Ru4GeSi (P-6m2); MACE-MPA-0 (machine-learned potential); formation energy per atom: -0.1 eV per atom
TiPI (P3m1); r2SCAN+rVV10; formation energy per atom: -0.8 eV per atom
trigonal SnSi<sub>3</sub> (P3m1); PBE; formation energy per atom: 0.2 eV per atom
monoclinic Nb<sub>2</sub>W<sub>3</sub>C<sub>2</sub>N<sub>3</sub> (Pm); SevenNet-l3i5 (machine-learned potential); formation energy per atom: -0.4 eV per atom
TlSe-type thallium indium sulfide; PBEsol; formation energy per atom: -0.5 eV per atom
trigonal PbZnTe<sub>2</sub> (P3m1); PBE+D3(BJ)+SOC (remark: doubtful: it includes the strain energy of another functional's geometry); formation energy per atom: -0.2 eV per atom
monoclinic HfRu<sub>2</sub>NiSi<sub>4</sub> (Pm); PBEsol; formation energy per atom: -0.5 eV per atom
HfSSe (C2/m); r2SCAN+rVV10 (remark: doubtful: it includes the strain energy of another functional's geometry); formation energy per atom: -1.7 eV per atom